Calculated properties

- tetragonal PbZr2GeO8 (space group I-42m, No. 121): r²SCAN, of the electrons alone, at long wavelengths refractive index 2.344, birefringence 0.017
- tetragonal Pt2Si (space group I4/mmm, No. 139): r²SCAN, from the optical spectrum plasma energy of the free electrons 7.42 eV
- hexagonal MoRuP2 (space group P63/mmc, No. 194): DFT-LDA depth of absorption at 30.4 nm by TDDFT 15.3 nm, depth of absorption at 58.4 nm by TDDFT 7.6 nm, reflectance at 30.4 nm by TDDFT 0.81 %, reflectance at 58.4 nm by TDDFT 35.5 %
- ScZrPt2 (space group Fm-3m), compare: mixture: PBEsol against the same mixture energy in PBEsol above the mixture of its competing phases 96 meV per atom
- orthorhombic CsNbTeO6 (space group Ima2, No. 46), temperature: 300: Boltzmann equation in PET-MAD, on a structure that the potential relaxed and DFT didn't mean lattice thermal conductivity at 300 K by the Boltzmann equation in a learned potential 3.60 W/(m K), lattice thermal conductivity in its best direction at 300 K by the Boltzmann equation in a learned potential 3.88 W/(m K), lattice thermal conductivity in its worst direction at 300 K by the Boltzmann equation in a learned potential 3.18 W/(m K), ratio of the best direction's lattice thermal conductivity to the worst's at 300 K by the Boltzmann equation in a learned potential 1.22, mean lattice thermal conductivity with one isotope of each element at 300 K by the Boltzmann equation in a learned potential 3.61 W/(m K), mean width of the phonons, as a share of their frequency, at 300 K by the Boltzmann equation in a learned potential 1.9 %
- orthorhombic Tl2Pd3Se4 (space group Fmmm, No. 69): HSE06 hybrid DFT calculated band gap 0.66 eV
- CdNiO2 (space group R-3m): r²SCAN+U holes' least distance to the next band, among the states near their edge 0.00 eV, hole mass in the lightest direction 1.38 mₑ, hole mass in the heaviest direction 9.91 mₑ, holes' distance to the next band at their edge 0.00 eV
- orthorhombic Na2PdPt2Se4 (space group Fmmm, No. 69): r²SCAN+rVV10 density 6.98 g/cm³, cohesive energy 3.89 eV/atom
- trigonal RuIr3B (space group P3m1, No. 156): DFT (PBEsol) volume 12.4 Å³/atom
- HfTiSi (space group I4/mmm): DFT (PBEsol) density 8.44 g/cm³, states at Fermi level 0.90 per eV per atom
- triclinic Cs6Ca5In4Cl20 (space group P1, No. 1): r²SCAN+rVV10 density 3.06 g/cm³, energy above competing phases 62 meV/atom, cohesive energy 3.74 eV/atom
- rhombohedral Na3TbTl4 (space group R3m, No. 160): r2SCAN meta-GGA density 8.00 g/cm³, states at Fermi level 0.394 per eV per atom
- rhombohedral GeSbTe3 (space group R-3, No. 148): HSE06 hybrid DFT calculated least direct gap 0.61 eV
- AuCu3-type YIn3 (space group Pm-3m, No. 221): r2SCAN meta-GGA energy of formation -0.53 eV/atom
- rhombohedral CdCN2 (space group R-3m, No. 166): r2SCAN meta-GGA mean electron mass 0.69 m_e
- trigonal Rb2PdH3Br3 (space group P31m, No. 157): r²SCAN, static, by perturbation theory powder's static d 4.51 pm/V, largest static d for like polarisations 8.62 pm/V
- tetragonal Sr2ScTaO6 (space group I4/m, No. 87): HSE06 hybrid DFT calculated band gap 5.07 eV
- orthorhombic PbGeS3 (space group Pnma, No. 62): r2SCAN meta-GGA volume 22.1 Å³/atom
- trigonal PdTeSe (space group P-3m1, No. 164): r²SCAN+rVV10 energy of formation -0.32 eV/atom
- monoclinic YbThC2H2 (space group Cm, No. 8): r2SCAN meta-GGA energy of formation -0.50 eV/atom
- Ra2LuPaO6 (space group Fm-3m): r2SCAN meta-GGA volume 17.0 Å³/atom
- trigonal AsTeI (space group P3m1, No. 156): r²SCAN+rVV10 energy of formation -0.12 eV/atom
- rhombohedral Rb4MgP2 (space group R-3m, No. 166): r²SCAN+rVV10 density 2.52 g/cm³, energy above competing phases 79 meV/atom, cohesive energy 2.18 eV/atom
- monoclinic NaSbP2Se6 (space group P21, No. 4): HSE06 hybrid DFT calculated least direct gap 2.57 eV
- orthorhombic Ca4ZrPt2Ag2 (space group Pnma, No. 62): a learned potential, on a structure that the potential relaxed and DFT didn't volume by a learned potential, on a structure that it relaxed and DFT didn't 24.33 Å³ per atom, formation energy by a learned potential, on a structure that it relaxed and DFT didn't -0.452 eV per atom, energy above rivals by a learned potential, on a structure that it relaxed and DFT didn't 135 meV per atom
- orthorhombic Rb2HgTe2 (space group Ibam, No. 72): r²SCAN+rVV10 (remark: without LO-TO splitting) top optical phonon 134 cm-1
- cubic Mg2RhP (space group Fm-3m, No. 225): r2SCAN meta-GGA volume 15.4 Å³/atom
- orthorhombic TiIn7 (space group Amm2, No. 38): r2SCAN meta-GGA largest atomic moment 1.15 μB, magnetisation 0.08 T, size of the spin polarisation at Fermi level 1 %, lead of parallel spins over the best other order 27.2 meV per magnetic atom
- Li3NdSb2 (space group P-3m1): PBEsol, harmonic top of the phonon spectrum by PBEsol 402 cm⁻¹, most imaginary phonon (negative, or 0 if there is none) by PBEsol 0 cm⁻¹, lowest optical phonon at Γ (negative if imaginary) by PBEsol 92 cm⁻¹, mean frequency of Sb's vibrations by PBEsol 103 cm⁻¹, root-mean-square displacement of Sb along one axis at 298 K by PBEsol 0.092 Å, root-mean-square displacement of Sb along one axis at 0 K by PBEsol 0.0391 Å
- rhombohedral Ir2Se3 (space group R-3c, No. 167): r2SCAN meta-GGA density 10.81 g/cm³, cohesive energy 4.69 eV/atom
- monoclinic Rb6W2MoO12 (space group C2/m, No. 12): r2SCAN meta-GGA static permittivity 6.3
- tetragonal ZnGa2Se4 (space group P-42c, No. 112): r2SCAN meta-GGA net moment 0.00 μB/atom